a-InGaZnO₄ obtained at a quenching rate of 270 K ps⁻¹, Zn atom (neighbours O at 1.99, 2.00 and 2.17 Å; H at 1.73 Å; nearest metal Zn at 2.72 Å; 1.73 Å from the defect) at an O vacancy holding one H (charge -1; as H on metal; the missing O was bonded to 2 In and 2 Zn; nearest metals Zn at 1.8 Å, In at 2.1 Å, Zn at 2.1 Å, In at 2.4 Å and Ga at 3.3 Å) | LAK ΔSCF on r²SCAN geometries (remark: not checked against measurements; a learned potential made the glass; it may ionize in a larger cell; metals trap two of the electrons, and in HSE06 such forms are almost never as stable as charge +1; without the cell's charged background, about 0.2 eV higher per unit of positive charge) | core-level Zn 2p binding-energy shift (relative to its element's mean in the defect-free film): 0.20 eV